DFT results

HISS run on ordinary Si-O bond in the near-interface region of a-SiO2 on a-InGaZnO4, model 2, 0.8 Å into the amorphous SiO2 from interface 2, total charge 0, reaction: Si-O + H2 → Si-H + H-O (remark: one path at one site in one model; an end point may not be fully relaxed; more than one step, with one saddle converged; not checked against measurements) finished: reverse barrier = 0.30 eV
LC-ωPBE run on Si3≡C• dangling bond near the Al2O3/4H-SiC(0001) interface, 1.0 Å into the 4H-SiC from interface 2, the C face, (000-1), of 4H-SiC against Al2O3, total charge 0, reaction: among the atoms of C• + H2, a step that breaks C-H and Al-H and forms C-H, Al-H and Al-H (remark: one path at one site in one model; a more direct path may be much lower; the dangling bond's spin starts on another atom; an end point may not be fully relaxed; more than one step, with one saddle converged; the same calculation in HSE06 missed its lab check) finished: reverse barrier = 0.72 eV